First-principles data

Within HSE06 hybrid DFT, LaNaO$_{2}$ (R$\bar{3}$m, #166) is found to have a volume of 20.0 Å³ per atom. Within GGA-PBEsol, Al$_{2}$BeSeTe$_{3}$ (P1, #1) (uniaxial strain ε = -1.5% along [100]) is found to have a lowest optical phonon at the zone centre (negative if imaginary) of 72.10 cm⁻¹, a mean electronic relative permittivity of 8.039 and a long-wavelength refractive index (mean over directions) of 2.835. Ta2AsPO10 (P-4m2) was studied in r2SCAN+D3(BJ) (remark: doubtful: it includes the strain energy of another functional's geometry), where its energy of mixing from TaPO5 and TaAsO5 in the P4/nmm structure equals 13.15 meV/atom. Ba$_{2}$Nb$_{2}$O$_{7}$ (C2/m, #12) ([010] axis strained by +3%, remaining dimensions unchanged) was studied in r2SCAN meta-GGA, where its lowest optical phonon at the zone centre (negative if imaginary) equals 57.83 cm⁻¹, its mean electronic relative permittivity equals 3.053 and its long-wavelength refractive index (mean over directions) equals 1.747. Na3AuTe2 (R-3c) was studied in r2SCAN meta-GGA (remark: without LO-TO splitting), where its top optical phonon equals 198 cm⁻¹. Within r2SCAN meta-GGA, AlHKSb (R3m, #160) (under biaxial strain of -1% in the (0001) plane) is found to have a lowest optical phonon at the zone centre (negative if imaginary) of 87.69 cm⁻¹, a mean electronic relative permittivity of 6.042, a long-wavelength refractive index (mean over directions) of 2.458 and a birefringence (extraordinary less ordinary index) of -0.607. Within LAK, AlB$_{2}$Hf$_{4}$Te (P$\bar{6}$m2, #187) (using the Hf$_{4}$AlC$_{2}$Te cell parameters) is found to have a density of states within about 0.2 eV of the Fermi level of 0.406 states/eV per atom. IrScTi (P$\bar{6}$2m, #189) was studied in r2SCAN+SOC, where its energy of formation equals -0.83 eV per atom. Within DFT-LDA, AlZn$_{3}$ (I4/mmm, #139) is found to have a volume of 14.3 Å³ per atom. Within DFT-LDA, AgAuMgZr (F$\bar{4}$3m, #216) is found to have a density of states within about 0.2 eV of the Fermi level of 0.438 states/eV per atom and a mean Fermi velocity of 5.070 10⁵ m/s. B$_{2}$F$_{10}$LiNa$_{3}$ (C2/m, #12) was studied in GGA-PBEsol, where its computed band gap equals 6.83 eV. Within r2SCAN meta-GGA, Al$_{4}$As$_{2}$PSb (R3m, #160) is found to have an energy of formation of -0.52 eV per atom. Within GGA-PBEsol, C$_{3}$GeSi$_{5}$Sn$_{3}$ (Cm, #8) (+3% biaxial (001) strain at constant perpendicular cell length) is found to have a lowest optical phonon at the zone centre (negative if imaginary) of 96.25 cm⁻¹. Al$_{3}$AsGa$_{2}$P$_{4}$ (Imm2, #44) was studied in GGA-PBEsol, where its hole mass (harmonic mean over directions) equals 0.267 m_e, its shear modulus (Hill average) equals 46.89 GPa, its Young's modulus (Hill average) equals 118.4 GPa, its Poisson's ratio (Hill average) equals 0.262 and its Vickers hardness (empirical estimate) equals 7.080 GPa. Within MACE-MPA-0 (machine-learned potential), ScZrAg4Ga2 (P-6m2) is found to have a volume of 19.1 Å³ per atom. NaAgHgSiSeTe3 (P1) was studied in r2SCAN meta-GGA, where its energy of formation equals -0.36 eV per atom. Within DFT-LDA, AsCa$_{2}$LiO (P4/mmm, #123) is found to have a volume of 16.9 Å³ per atom. Within LAK, Cs2AgBiBr6 (Fm-3m) (+1.5% biaxial strain in the (001) plane) is found to have a volume of 38.3 Å³ per atom. Within MACE-MPA-0+D3(BJ) (machine-learned potential), HgPbS$_{3}$Te$_{2}$Zn$_{3}$ (Cm, #8) (using the CdHgZn$_{3}$S$_{3}$Te$_{2}$ cell parameters) is found to have a lowest optical phonon at the zone centre (negative if imaginary) of 18.98 cm⁻¹. Within HISS, B$_{2}$O$_{6}$SnTi (R$\bar{3}$, #148) (under biaxial strain of +0.8% in the (11$\bar{2}$0) plane) is found to have a computed smallest direct gap of 3.770 eV. AlCuSn (F$\bar{4}$3m, #216) was studied in GGA-PBEsol, where its elastic constant C44 equals 33.56 GPa, its Drude plasma energy (mean over directions) equals 6.905 eV, its resistivity times mean free path, ρλ (mean over directions) equals 11.36 10⁻¹⁶ Ω m², its Poisson's ratio (Hill average) equals 0.335, its longitudinal speed of sound in a polycrystal equals 4.527 km/s and its transverse speed of sound in a polycrystal equals 2.257 km/s. Within HISS, InGaAsSb (R3m) is found to have a computed band gap of 0.00 eV. Within r2SCAN meta-GGA, Au$_{3}$Y$_{2}$Zn (R$\bar{3}$m, #166) is found to have a resistivity times mean free path, ρλ (along c) of 10.85 10⁻¹⁶ Ω m². Within MACE-MPA-0 (machine-learned potential), PdAgN2 (R-3m, #166) is found to have a volume of 13.2 Å³ per atom.